We ran HSE06 hybrid DFT on a bismuth-for-gallium substitution (Bi_Ga) in β-gallium oxide (Ga site in a shell of 6 O, mean radius 2.00 Å, charge states +2 and +1 with net moments of 0 μB and 1 μB respectively) and found that its E(2+/+) - E_VBM is 2.03 eV and its E_CBM - E(2+/+) is 2.18 eV.
We ran HISS on the nitrogen vacancy with an added sulfur atom near the interface of SiO2 deposited on the polar faces of GaN (1.3 Å inside GaN from interface 1, SiO2/GaN on the (0001) Ga face) (remark: one site in one model; the defect moves or rebonds away from this site; includes a wider rearrangement of the stack; a lower state of another sort isn't counted; its rebonding leaves an atom further out short of a bond; not checked against measurements) and found that its binding energy of S in the p-type limit (E_F at the GaN VBM, free-atom reference, positive if bound) is 0.88 eV and its E_bind(S) (isolated-atom reference, exothermic positive, E_F at midgap of GaN) is 4.93 eV.